{"compound": "Ta", "space_group": "P4_2/mnm", "system": "helium interstitial migration, He in 3-fold Ta coordination at the rate-determining saddle point for three-dimensional diffusion", "method": "r2SCAN", "closest He-Ta contact [Å]": 1.86, "separation of the helium atom from the closest ideal He-neighboring tantalum lattice site [Å]": 1.66, "jump length λ of the helium atom [Å]": 1.56}